DFT results

Formula	Symmetry	System	Theory	Remark	Result
chalcopyrite CuGaSe2	I-42d	+1.2% biaxial strain in the (001) plane	PBE+D3(BJ)	-	energy relative to the unstrained cell 1.514 meV/atom; mean in-plane stress, positive in tension 0.901 GPa
cubic lithium indium ditelluride	Fd-3m, #227	-	r2SCAN	doubtful: it includes the strain energy of another functional's geometry	formation energy -0.66 eV/atom
trigonal Ti4In2NO	P-3m1, #164	-	MACE-MPA-0 (machine-learned potential)	-	lowest optical phonon at the zone centre (negative if imaginary) 61.98 cm⁻¹
hexagonal MnNiAl	P6_3/mmc, #194	-	PBE	-	density of states within about 0.2 eV of the Fermi level 0.651 states/eV per atom; spin polarisation near the Fermi level -43.46 %; largest spin moment on one atom 2.984 μB
tetragonal Ba3Bi2O6	I4/mmm, #139	-	PBEsol	-	lowest optical phonon at the zone centre (negative if imaginary) 24.00 cm⁻¹
NbWS3Se	P3m1	-2% biaxial strain in the (0001) plane	LDA	-	density of states within about 0.2 eV of the Fermi level 0.482 states/eV per atom
tetragonal VMnN	I4_1md, #109	-	PBE	doubtful	lattice constant a 3.977 Å; lattice constant c 7.760 Å; density 6.489 g/cm³; mean distance to the nearest neighbour 1.929 Å; shortest distance from Mn to its first shell of neighbours 1.953 Å; longest distance from Mn to its first shell of neighbours 1.988 Å
hexagonal silver nickel oxide	P6_3/mmc, #194	-	PBE	-	net magnetic moment 0.23 μB/atom